First-principles data

According to PBEsol, BiPS (space group Pnma) has an electronic DOS in a window of about ±0.4 eV centered on the Fermi energy of 0.138 states/eV per atom. At the rMS-RPBEl level, a neutral aluminum vacancy defect (Va_Al) in V2AlN (space group R-3m) (28-atom supercell) shows an electronic DOS in a window of about ±0.4 eV centered on the Fermi energy of 0.891 states/eV per atom. According to r2SCAN, a zinc atom occupying a gold lattice site (Zn_Au) in Zr4AuSnC2 (space group P-6m2) (1 out of 4) has an electronic DOS in a window of about ±0.4 eV centered on the Fermi energy of 0.492 states/eV per atom. At the r2SCAN level, Hf substituting for Y (13-fold site) in Y4Rh3Au (space group P4/mmm) (1 in 16) shows an electronic DOS in a window of about ±0.4 eV centered on the Fermi energy of 0.526 states/eV per atom. According to r2SCAN+rVV10, a neutral molybdenum vacancy defect (Vac_Mo) (site 2 of 3) in Nb6Mo5Co (space group C2/m) (24-atom supercell) has an electronic DOS in a window of about ±0.4 eV centered on the Fermi energy of 0.718 states/eV per atom. According to optB86b-vdW, a gold atom occupying a cobalt lattice site (Au_Co) in LaCoNi (space group P-6m2) (1 out of 8) has an electronic DOS in a window of about ±0.4 eV centered on the Fermi energy of 1.061 states/eV per atom. According to r2SCAN, a zinc atom occupying a copper lattice site (Zn_Cu) (8-fold site) in YCu3Ga2 (space group Cmmm) (1 out of 18) has an electronic DOS in a window of about ±0.4 eV centered on the Fermi energy of 0.333 states/eV per atom. According to PBEsol, neutral magnesium on the indium site (Mg_In) (next to 3 Ca and 6 Mg) in CaMgIn (space group P31m) (27-atom supercell) has an electronic DOS in a window of about ±0.4 eV centered on the Fermi energy of 0.567 states/eV per atom.